Simulation summary

- surface-hydroxylated (0001) α-Al2O3 (areal density of bridging OH = 15.3 nm⁻²), surface Al atom (bonded to 5 O, and to F of the adsorbate; 1.3 Å below the adsorbate-free surface's top heavy atom; one of 2 alike) beside reacted SnF4 (split into F3HOSn (with OH from the slab, on O) and F (on Al)), surface coverage 0.73 nm⁻²: HSE06 ΔSCF on r2SCAN+rVV10 geometries (remark: its lab check passed, but had no case like this; its calibration, in a metal, may not carry over; other products may be lower) binding energy Eb of the aluminum 2p3/2 level with respect to the vacuum level of the surface without adsorbates (calibrated to one measured line) 77.87 eV
- tetragonal diplatinum silicide (I4/mmm, tetragonal), randomly distributed Pt_Si substitutional defects, 6.1 defects per 100 lattice sites, i.e. 18% of the Si sublattice: DFT-PBEsol (remark: even the perfect host changes shape in PBEsol, so it may not keep this structure; a cell changed shape, which a film might not allow) rms displacement u_rms of atoms from their lattice sites 0.20 Å, largest principal strain against the perfect crystal at equal volume (in any cell, uncertain by up to 2 points) 4.8 %
- single Mg atom on free-standing monolayer 1H-TaS2 with one S of the top layer substituted by O: RPBE on rev-vdW-DF2 geometries (remark: not checked against measurements) crossing barrier from the upper face to the lower face, with the landed adatom as initial state 3.40 eV, penetration barrier from below, relative to the landing site 3.17 eV
- Ta(110) with 25% of its top-layer atoms replaced by Ge: r2SCAN+rVV10 (remark: the clean slab's structure differs between functionals; the added element's arrangement is assumed) E_vac − EF 4.4 eV